HSE predicts that CsBrF2 (R-3m) has a CBM effective mass of 0.99 m_0.
r²SCAN gives Rb2GeClBr5 (I4mm) a calculated E_gap of 1.1 eV.
GGA-PBEsol gives chalcopyrite ZnSiP2 (I-42d) a volume per atom of 19 Å^3/atom.
r²SCAN+rVV10 gives NiCaO (P4_2/mmc) an E_f of -1.6 eV per atom.
rVV10 gives C10H8BrAs3O2 (P2_1/m) a calculated Eg^dir of 1.484 eV.
HSE predicts that AlCuIrNb (P4_2/mmc) has a calculated E_gap of 0.0 eV.
MN12-SX predicts that antiperovskite Sr3GeO (Pnma) has a calculated Eg^dir of 0.810 eV and a 50th-percentile optical transition energy of 2.791 eV.
r²SCAN predicts that VO (F-43m) (remark: not the ground state) has a magnetic moment per atom of 1.2 μ_B/atom.
GGA-PBEsol gives Pt2Co5 (C2/m) an average distance from the Pt site to its 12 nearest neighbors of 2.575 Å.
MACE-MPA-0 (machine-learned potential) predicts that ordered Zn0.25Cd0.75Te0.25Se0.75 (R3m) has a volume per atom of 30 Å^3/atom.
r²SCAN gives Al2TlZr (P4/mmm) (remark: doubtful) a mean magnitude of the group velocity on the Fermi surface of 6.168 10⁵ m/s.
PET-OMat-S (machine-learned potential) gives CrCo2Zn3 (Cmmm) a minimum optical phonon frequency ω_min at the Γ point (imaginary modes negative) of 130.9 cm-1.
HSE predicts that Rh3MnHf4 (P4/mmm) has a N(E) within ~0.2 eV of EF of 0.405 states/eV per atom.
SevenNet-l3i5 (machine-learned potential) predicts that ordered Mg0.6Hg0.4Se (R3m) has an E_f of -0.8 eV per atom.
MACE-MPA-0 (machine-learned potential) gives RuPd6Fe (P4/mmm) a volume per atom of 15 Å^3/atom.
r²SCAN gives InAg2SbSe4 (I-4m2) a N(E) within ~0.2 eV of EF of 0.233 states/eV per atom.